First-principles data

compound	symmetry	functional	result
LaCu$_{3}$S$_{3}$	P$\bar{3}$1m	r²SCAN	occupation n_5d per La atom 2.0; occupation n_4f per La atom 0.3; La 4f-band center vs. VBM (occupied states) -1.89 eV; occupation n_3d per Cu atom 9.7; Cu 3d-band center vs. VBM (occupied states) -2.18 eV; occupation n_3p per S atom 4.8
Sr$_{4}$PdAg	C2/c	r²SCAN	occupation n_4d per Pd atom 9.7; occupied Pd 4d band centre relative to E$_{F}$ -2.83 eV; occupation n_4d per Ag atom 9.9; occupied Ag 4d band centre relative to E$_{F}$ -4.98 eV
Ba$_{8}$Bi$_{3}$SbBr$_{4}$	R$\bar{3}$m	r2SCAN+rVV10	occupation n_5s per Sb atom 1.8; Sb 5s-band center vs. VBM (occupied states) -7.45 eV; occupation n_5p per Sb atom 5.0; Sb 5p-band center vs. VBM (occupied states) -0.63 eV; occupation n_4p per Br atom 5.8; Br 4p-band center vs. VBM (occupied states) -4.46 eV
C$_{13}$H$_{11}$N$_{3}$OS	P$\bar{1}$	r2SCAN+rVV10	occupation n_2p per C atom 2.7; C 2p-band center vs. VBM (occupied states) -5.26 eV; occupation n_1s per H atom 0.7; H 1s-band center vs. VBM (occupied states) -6.29 eV; occupation n_2p per O atom 4.1; O 2p-band center vs. VBM (occupied states) -5.93 eV
Ca3Ga2Al3	P63/mmc	r²SCAN	occupation n_4s per Ga atom 1.4; occupied Ga 4s band centre relative to E$_{F}$ -5.81 eV; occupation n_4p per Ga atom 2.9; occupied Ga 4p band centre relative to E$_{F}$ -2.02 eV; occupation n_3p per Al atom 2.5; occupied Al 3p band centre relative to E$_{F}$ -3.13 eV
SrCa$_{2}$Fe$_{6}$As$_{6}$	C2/m	r²SCAN	occupation n_3d per Fe atom 6.7; occupied Fe 3d band centre relative to E$_{F}$ -3.01 eV; occupation n_4s per As atom 1.7; occupied As 4s band centre relative to E$_{F}$ -11.66 eV; occupation n_4p per As atom 4.3; occupied As 4p band centre relative to E$_{F}$ -3.66 eV
ScPd$_{2}$In$_{2}$	P$\bar{3}$m1	r²SCAN	occupation n_3d per Sc atom 1.7; occupied Sc 3d band centre relative to E$_{F}$ -2.41 eV; occupation n_4d per Pd atom 9.3; occupied Pd 4d band centre relative to E$_{F}$ -3.50 eV; occupation n_5s per In atom 1.1; occupied In 5s band centre relative to E$_{F}$ -5.98 eV
Y4MgS2	Cmcm	r2SCAN+rVV10	occupation n_4d per Y atom 2.2; occupied Y 4d band centre relative to E$_{F}$ -2.01 eV; occupation n_3p per S atom 4.6; occupied S 3p band centre relative to E$_{F}$ -5.13 eV
CdIn$_{4}$Sb$_{4}$S	R3m	r2SCAN+rVV10	occupation n_4d per Cd atom 10; occupied Cd 4d band centre relative to E$_{F}$ -9.01 eV; occupation n_5s per In atom 1.1; occupied In 5s band centre relative to E$_{F}$ -6.19 eV; occupation n_5p per In atom 1.8; occupation n_5s per Sb atom 1.5
Li$_{2}$PuMo$_{2}$O$_{10}$	P$\bar{1}$	r2SCAN+U	occupation n_6d per Pu atom 1.5; Pu 6d-band center vs. VBM (occupied states) -3.35 eV; occupation n_5f per Pu atom 4.8; Pu 5f-band center vs. VBM (occupied states) -1.63 eV; occupation n_4d per Mo atom 3.4; Mo 4d-band center vs. VBM (occupied states) -3.47 eV
Zr$_{3}$Ti$_{2}$Ni$_{3}$	P6$_{3}$/mcm	r²SCAN	occupation n_4d per Zr atom 3.1; occupied Zr 4d band centre relative to E$_{F}$ -1.86 eV; occupation n_3d per Ti atom 3.0; occupied Ti 3d band centre relative to E$_{F}$ -1.60 eV; occupation n_3d per Ni atom 8.7; occupied Ni 3d band centre relative to E$_{F}$ -2.42 eV
ordered RbHg$_{0.5}$Cd$_{0.5}$Br$_{3}$	C2/m	r2SCAN+rVV10	occupation n_4p per Br atom 5.6; Br 4p-band center vs. VBM (occupied states) -1.48 eV
UCu$_{4}$Al$_{8}$	I4/mmm	r²SCAN	occupation n_6d per U atom 3.3; occupied U 6d band centre relative to E$_{F}$ -3.16 eV; occupation n_5f per U atom 3.1; occupied U 5f band centre relative to E$_{F}$ -0.61 eV; occupation n_3d per Cu atom 9.7; occupied Cu 3d band centre relative to E$_{F}$ -4.24 eV
TaVWMo	F$\bar{4}$3m	r²SCAN	occupation n_5d per Ta atom 4.0; occupied Ta 5d band centre relative to E$_{F}$ -2.07 eV; occupation n_3d per V atom 3.9; occupied V 3d band centre relative to E$_{F}$ -1.35 eV; occupation n_5d per W atom 4.9; occupied W 5d band centre relative to E$_{F}$ -2.27 eV
FrCe$_{2}$CuSe$_{4}$	Cmcm	r2SCAN+rVV10	occupation n_5d per Ce atom 1.8; occupation n_4f per Ce atom 1.3; Ce 4f-band center vs. VBM (occupied states) -0.20 eV; occupation n_3d per Cu atom 9.8; Cu 3d-band center vs. VBM (occupied states) -2.16 eV; occupation n_4p per Se atom 4.7
NiAu$_{2}$F$_{8}$	C2	r2SCAN+U+rVV10	occupation n_3d per Ni atom 8.1; Ni 3d-band center vs. VBM (occupied states) -2.28 eV; occupation n_5d per Au atom 8.6; Au 5d-band center vs. VBM (occupied states) -2.69 eV; occupation n_2p per F atom 5.6; F 2p-band center vs. VBM (occupied states) -3.17 eV
Sr$_{2}$CaSbO$_{6}$	C2/m	r²SCAN	occupation n_5s per Sb atom 0.6; occupied Sb 5s band centre relative to E$_{F}$ -6.90 eV; occupation n_5p per Sb atom 1.0; occupied Sb 5p band centre relative to E$_{F}$ -3.77 eV; occupation n_2p per O atom 5.2; occupied O 2p band centre relative to E$_{F}$ -1.58 eV
CsNiP$_{3}$O$_{9}$	R3	r2SCAN+U	occupation n_5p per Cs atom 6.0; Cs 5p-band center vs. VBM (occupied states) -5.59 eV; occupation n_3d per Ni atom 8.2; Ni 3d-band center vs. VBM (occupied states) -1.66 eV; occupation n_3p per P atom 1.1; P 3p-band center vs. VBM (occupied states) -5.86 eV
Ca$_{2}$Zn$_{2}$Sn	Cmmm	r²SCAN	occupation n_3d per Zn atom 10; occupied Zn 3d band centre relative to E$_{F}$ -7.57 eV; occupation n_5s per Sn atom 1.7; occupied Sn 5s band centre relative to E$_{F}$ -7.22 eV; occupation n_5p per Sn atom 3.9; occupied Sn 5p band centre relative to E$_{F}$ -2.01 eV
SrPt5As2	Immm	r²SCAN	occupation n_5d per Pt atom 9.0; occupied Pt 5d band centre relative to E$_{F}$ -3.51 eV; occupation n_4s per As atom 1.6; occupied As 4s band centre relative to E$_{F}$ -12.54 eV; occupation n_4p per As atom 3.6; occupied As 4p band centre relative to E$_{F}$ -5.40 eV
ScCuGe	Pnma	r²SCAN	occupation n_4p per Ge atom 3.6; occupied Ge 4p band centre relative to E$_{F}$ -3.06 eV
Sc$_{4}$PdPt$_{2}$	R$\bar{3}$m	r²SCAN	occupation n_3d per Sc atom 1.8; occupied Sc 3d band centre relative to E$_{F}$ -2.51 eV; occupation n_4d per Pd atom 9.3; occupied Pd 4d band centre relative to E$_{F}$ -3.78 eV; occupation n_5d per Pt atom 9.0; occupied Pt 5d band centre relative to E$_{F}$ -4.18 eV
Li4TiTe3O12	P2	r²SCAN	occupation n_3d per Ti atom 1.9; Ti 3d-band center vs. VBM (occupied states) -4.13 eV; occupation n_5s per Te atom 1.0; Te 5s-band center vs. VBM (occupied states) -9.82 eV; occupation n_5p per Te atom 1.4; Te 5p-band center vs. VBM (occupied states) -6.05 eV
Mg3Au2Ga4	C2/m	r²SCAN	occupation n_5d per Au atom 9.7; occupied Au 5d band centre relative to E$_{F}$ -5.38 eV; occupation n_4s per Ga atom 1.3; occupied Ga 4s band centre relative to E$_{F}$ -6.73 eV; occupation n_4p per Ga atom 2.7; occupied Ga 4p band centre relative to E$_{F}$ -3.44 eV
RbRh(SO$_{4}$)$_{2}$	C2/m	r²SCAN	occupation n_2p per O atom 4.9; O 2p-band center vs. VBM (occupied states) -4.29 eV
Sc$_{3}$NiIr$_{2}$	P$\bar{3}$m1	r²SCAN	occupation n_3d per Sc atom 1.9; occupied Sc 3d band centre relative to E$_{F}$ -2.72 eV; occupation n_3d per Ni atom 8.9; occupied Ni 3d band centre relative to E$_{F}$ -2.03 eV; occupation n_5d per Ir atom 8.1; occupied Ir 5d band centre relative to E$_{F}$ -3.07 eV
CaYCu$_{2}$Si$_{4}$	Amm2	r²SCAN	occupation n_4d per Y atom 2.3; occupied Y 4d band centre relative to E$_{F}$ -2.86 eV; occupation n_3d per Cu atom 9.7; occupied Cu 3d band centre relative to E$_{F}$ -4.19 eV; occupation n_3p per Si atom 3.2; occupied Si 3p band centre relative to E$_{F}$ -3.67 eV
Hf$_{10}$Ga$_{6}$N	P$\bar{3}$1m	r²SCAN	occupation n_2p per N atom 4.1; occupied N 2p band centre relative to E$_{F}$ -4.89 eV
KHoIn$_{2}$I$_{6}$	R3	r2SCAN+rVV10	occupation n_5p per I atom 5.4; I 5p-band center vs. VBM (occupied states) -2.04 eV
EuAuCd	Pnma	r²SCAN	occupation n_4d per Cd atom 9.9; occupied Cd 4d band centre relative to E$_{F}$ -9.14 eV
LaIr$_{2}$P	P6$_{2}$22	r²SCAN	occupation n_5d per La atom 2.1; occupied La 5d band centre relative to E$_{F}$ -3.15 eV; occupation n_4f per La atom 0.2; occupied La 4f band centre relative to E$_{F}$ -2.06 eV; occupation n_5d per Ir atom 7.9; occupied Ir 5d band centre relative to E$_{F}$ -3.06 eV
Bi$_{3}$Sb$_{2}$	Cm	r2SCAN+rVV10	occupation n_5p per Sb atom 3.3; occupied Sb 5p band centre relative to E$_{F}$ -2.73 eV